We ran r2SCAN ΔSCF on r2SCAN+rVV10 geometries on a surface O atom (bonded to Si, and to Zr of the adsorbate; 0.3 Å below the adsorbate-free surface's top heavy atom) beside the adsorbed product of the step O-Zr(NEtMe)3* + H2O → O-Zr(NEtMe)2(OH)* + HNEtMe (earlier: Zr(NEtMe)4 binds at O-H and loses NEtMe as HNEtMe) on α-cristobalite SiO$_{2}$(101) surface with 4.9 single silanol groups per nm² (adsorbate coverage of 0.61 per nm²) (remark: its lab check passed, but had no case like this; the product may have lower forms) and found that its core-level O 1s binding energy (from the vacuum level of the adsorbate-free surface, calibrated to one measured line) is 536.24 eV, its core-level O 1s binding-energy shift (relative to the substrate's own line) is -1.73 eV, its initial-state part of the O 1s shift (relative to the substrate's own line) is -1.02 eV and its final-state (screening) part of the O 1s shift (relative to the substrate's own line) is -0.71 eV.
We ran PBEsol ΔSCF on r2SCAN+rVV10 geometries on a surface O atom (bonded to H and 3 Al; donating an H bond to O; 2.9 Å below the surface's top heavy atom) of OH-terminated amorphous Al$_{2}$O$_{3}$ (7.2 OH nm⁻²) (remark: one small patch, and a learned potential made the glass; the surface is metastable, as it has a lower form) and found that its core-level O 1s binding energy (from the vacuum level, calibrated to one measured line) is 537.32 eV and its core-level O 1s binding-energy shift (relative to the substrate's own line) is 1.28 eV.
When a surface O atom (bonded to Mo of the adsorbate; accepting an H bond from O; 0.8 Å above the adsorbate-free surface's top heavy atom) beside the adsorbed product of the step O-H* + MoCl5 → O-MoCl4* + HCl on hydroxylated monoclinic HfO2(-111), with 2.3 terminal OH and 2.3 bridging OH per nm² (coverage 0.76 per nm²) is calculated with PBEsol ΔSCF on r2SCAN+rVV10 geometries (remark: its lab check passed, but had no case like this; the product may have lower forms), the core-level O 1s binding energy (from the vacuum level of the adsorbate-free surface, calibrated to one measured line) is 536.41 eV and the core-level O 1s binding-energy shift (relative to the substrate's own line) is 1.07 eV.